compound; system; theory; remark; per-cell infrared absorption intensity for light polarized normal to the surface [km/mol]
low-cristobalite SiO2(101) (single-silanol coverage: 4.9 nm⁻²); "band of the symmetric C-H stretch of CH2 bonded to C and N (mixed with the symmetric C-H stretch of CH3 bonded to C; one mode per cell) at the reacting site after the step O-H* + SiMe3(NEt2) → O-SiMe2(NEt2)* + CH4, 1.6 nm² per periodic cell"; rev-vdW-DF2; "not checked against measurements; the product may have lower forms"; 0.8